hybrid DFT (HSE06) predicts that TiZnRhGa (space group I-4m2, tetragonal) (remark: doubtful: the gap is so narrow that the bands may be inverted) has an orientationally averaged effective hole mass (harmonic average) of 0.741 m_e.
r²SCAN+SOC predicts that Rb$_{3}$AuC$_{4}$N$_{4}$ (space group R3c, rhombohedral) (remark: doubtful) has an orientationally averaged effective hole mass (harmonic average) of 7.531 m_e.
DFT-LDA predicts that Sr$_{2}$ZnO$_{3}$ (space group Immm, orthorhombic) has an orientationally averaged effective hole mass (harmonic average) of 1.491 m_e.
rVV10 gives W$_{2}$Se$_{2}$STe (space group Cm, monoclinic) (remark: doubtful) an orientationally averaged effective hole mass (harmonic average) of 0.672 m_e.